DFT results

HfZrTiSe6 (Cm) (-1% uniaxial strain along [100]) was studied in rev-vdW-DF2, where its density of states within about 0.2 eV of the Fermi level equals 0.186 states/eV per atom, its energy relative to the unstrained cell equals 0.815 meV/atom and its uniaxial stress, positive in tension equals -1.015 GPa. Pt2Cu2Al (R-3m) was studied in r²SCAN+rVV10, where its density of states within about 0.2 eV of the Fermi level equals 0.545 states/eV per atom. Within TPSS, rhombohedral MoB2 is found to have a density of states within about 0.2 eV of the Fermi level of 0.314 states/eV per atom. Within DFT-PBEsol, rhombohedral Al4BN4P (No. 160) is found to have a density of states within about 0.2 eV of the Fermi level of 0.168 states/eV per atom. Within r²SCAN-L, MnCu2Ga (Fm-3m) (started as Fm-3m) is found to have a density of states within about 0.2 eV of the Fermi level of 0.318 states/eV per atom, a mean Fermi velocity of 7.875 10⁵ m/s, a spin polarisation near the Fermi level of -2.97 % and a largest spin moment on one atom of 3.674 μB. Within DFT (LDA), orthorhombic InPt4Fe3 (No. 47) (on the lattice of Fe3Pt4Al) is found to have a density of states within about 0.2 eV of the Fermi level of 0.707 states/eV per atom, a spin polarisation near the Fermi level of -39.84 %, a largest spin moment on one atom of 2.778 μB, a magnetocrystalline anisotropy (positive for an easy axis) of -0.537 meV/atom, a magnetocrystalline anisotropy per volume (positive for an easy axis) of -6.498 MJ/m³ and an orbital moment of the most magnetic element of 0.062 μB. orthorhombic CuBa3 (No. 65) was studied in DFT-PBEsol, where its density of states within about 0.2 eV of the Fermi level equals 1.356 states/eV per atom and its mean Fermi velocity equals 2.228 10⁵ m/s. Within GAM, monoclinic Al2Ga3N4As (No. 8) is found to have a density of states within about 0.2 eV of the Fermi level of 0.040 states/eV per atom.